Calculations on a free-standing (101) film of 8 cation layers cut from polar orthorhombic (Pca21) HfO2 (polar axis c, in-plane lattice relaxed, with areas as cut, with 1 × (OH⁻ added on the positive face and H⁺ added on the negative face) per 36 Å² cell) with r2SCAN+rVV10 (remark: not checked against measurements) yield an ECoN in cation layer 1 (numbered from the positive face of the polarization) of 5.3, an ECoN in cation layer 2 (numbered from the positive face of the polarization) of 7.0, an ECoN in cation layer 3 (numbered from the positive face of the polarization) of 6.9, an ECoN in cation layer 4 (numbered from the positive face of the polarization) of 6.7, an ECoN in cation layer 5 (numbered from the positive face of the polarization) of 6.8 and an ECoN in cation layer 6 (numbered from the positive face of the polarization) of 6.8.

Calculations on a free-standing (100) film of 5 cation layers cut from antipolar orthorhombic (Pbca) Hf0.5Zr0.5O2 (indexed on a 10.0 × 5.2 × 5.1 Å cell, Hf and Zr in alternate planes, bare) with r2SCAN+rVV10 (remark: not checked against measurements) yield an effective coordination number (ECoN) of cation layer 1 from the higher-vacuum-level surface of 4.7, an effective coordination number (ECoN) of cation layer 2 from the higher-vacuum-level surface of 6.9, an effective coordination number (ECoN) of cation layer 3 from the higher-vacuum-level surface of 6.9, an effective coordination number (ECoN) of cation layer 4 from the higher-vacuum-level surface of 6.8 and an effective coordination number (ECoN) of cation layer 5 from the higher-vacuum-level surface of 5.4.

Calculations on an m-ZrO2 (010) slab in vacuum (P21/c, 6 cation layers) (each face with 2 O exchanged for NH per 27 Å²) with r2SCAN+rVV10 (remark: not checked against measurements) yield a cation layer 1 effective coordination number (layers numbered from the surface, mean of top and bottom) of 5.5, a cation layer 2 effective coordination number (layers numbered from the surface, mean of top and bottom) of 6.7 and a cation layer 3 effective coordination number (layers numbered from the surface, mean of top and bottom) of 6.7.